At the r²SCAN level, a (111) slab of Ce3 Os1 Si1 (#69) shows an E_vac − EF of 2.66 eV. According to r²SCAN, the (411) surface of CrIn4 (Im-3m) has an E_vac − EF of 3.99 eV. According to r²SCAN, a (023) slab of S2 Sc4 Zn1 (#63) has an E_vac − EF of 3.39 eV. According to r²SCAN, a (013) slab of Co2Ge (dicobalt germanide) (#62) has an E_vac − EF of 4.67 eV. According to r²SCAN, a (101) slab of Cu1 Pm1 (#63) has an E_vac − EF of 3.11 eV. According to r²SCAN, a (110) slab of N1 Ti3 Zn2 (#213) has an E_vac − EF of 3.97 eV. According to r²SCAN, a (201) slab of Cr2 Mo1 V8 (#12) has an E_vac − EF of 3.84 eV. According to r²SCAN, a (131) slab of B3 Co1 V1 (#63) (NSP calculation) has an E_vac − EF of 4.90 eV. According to r²SCAN, the (103) surface of Fe3GaAl2 (Pmmm) has an E_vac − EF of 4.45 eV. At the r²SCAN level, a (170) slab of Ca1 In2 Pt1 (#63) shows an E_vac − EF of 3.41 eV. According to r²SCAN+rVV10, a (111) slab of Gd2 Hg1 Ir1 (#225) has an E_vac − EF of 3.10 eV. According to r²SCAN, the (121) surface of YMn2B6 (Immm) has an E_vac − EF of 4.28 eV. According to r²SCAN, the (001) surface of Sr4Nb4O11 (P4/mmm) has an E_vac − EF of 2.21 eV. At the r²SCAN level, the (100) surface of Ca4Ni3C5 (C2/m) (no spin) shows an E_vac − EF of 2.57 eV. According to r²SCAN, a (102) slab of Ce1 Ge2 Pd1 Pt1 (#129) has an E_vac − EF of 3.94 eV. At the r²SCAN level, a (111) slab of Sn1 Ti1 Zn2 (#123) shows an E_vac − EF of 4.42 eV. According to r²SCAN, a (102) slab of alpha-molybdenum digermanide has an E_vac − EF of 4.47 eV. At the r²SCAN level, the (0001) surface of BaGdZn2Ge2 (P63/mmc) shows an E_vac − EF of 1.74 eV. According to r²SCAN+rVV10, a (102) slab of Cu1 Hg1 Te2 (#122) has an E_vac − EF of 5.34 eV. At the r²SCAN level, a (11-20) slab of Hf3 Te4 (#176) shows an E_vac − EF of 3.99 eV. At the r²SCAN level, the (105) surface of Ca5Ac2 (I4/mmm) shows an E_vac − EF of 2.86 eV. At the GGA-PBEsol level, a (10-12) slab of C1 Pb1 Zr2 (#194) shows an E_vac − EF of 3.36 eV. According to r²SCAN, the (100) surface of Mg3Cu3Ga8 (Immm) has an E_vac − EF of 4.33 eV. At the r²SCAN level, a (103) slab of Fe2 Pt1 (#139) shows an E_vac − EF of 4.77 eV.